DFT results

When monoclinic Rh3Pd2Pt4 (No. 12) is calculated with r²SCAN+SOC, the MAE per unit volume is 4.48 MJ/m³, the MCA energy is 1.2 meV per magnetic atom, the anisotropy field Ba is 24 T, the magnetic hardness parameter is 4.97, the upper limit of the energy product is 45 kJ/m³ and the magnetic polarization J (spin only) is 0.48 T.